RPBE run on Ta6Ni8Be15 in Fm-3m, (100) surface finished: H adsorption energy (RPBE) = -1.00 eV, N adsorption energy (RPBE) = -3.32 eV, RPBE adsorption energy of H relative to that of N = 2.32 eV